First-principles data

Calculations on cubic Cs2KIrO6 (No. 225) with r2SCAN meta-GGA (remark: doubtful) yield a mh* (harmonic average over directions) of 5.375 m_0.

With DFT (PBEsol), we obtain for tetragonal Na4GaBr5 (No. 87) a mh* (harmonic average over directions) of 0.575 m_0, a Hill-averaged shear modulus GH of 11.05 GPa, a Young's modulus (Voigt–Reuss–Hill average) of 28.39 GPa, a Poisson's ratio νH in the Hill approximation of 0.285 and an aggregate compressional wave velocity VP of 3.249 km s⁻¹.